At the level of a mean-field microkinetic model on rev-vdW-DF2 (worse than guessing on published processes), thermal ALD of Ru on Ru(0001) using Ru(dmpd)2 followed by O2 and then NH3 (doses: 10 Pa for 2 s then 100 Pa for 10 s then 100 Pa for 10 s, with 5 s purges, dmpd: 2,4-dimethylpentadienyl) (remark: this model missed its lab check; the model has no sink for the precursor's carbon, so any that stays limits growth; no growth of Ru, with solid RuO2 favoured; that may be false, as this functional puts deposition too far uphill) shows a net Ru growth per cycle (200 °C) of 0.12 atoms/nm².